Computed values

- a-InGaZnO4 at a low density of 5.53 g/cm³, O atom (bonded to 1 In and 2 Ga; to 2 Ga and 1 Zn without the defect; 3.45 Å from the defect) at interstitial H (charge -1; as a hydroxyl; nearest metals Ga at 2.2 Å, Zn at 2.4 Å, In at 2.7 Å, Ga at 2.8 Å and Zn at 2.9 Å): DFT (r2SCAN) (remark: such values missed their lab check; a learned potential made the glass; metals trap two of the electrons, and in HSE06 such forms are almost never as stable as charge +1; includes a lasting rearrangement of the glass; the sign means little, as η is near 1) NQCC C_Q for ¹⁷O 5.25 MHz, asymmetry parameter of the nuclear quadrupole interaction 0.99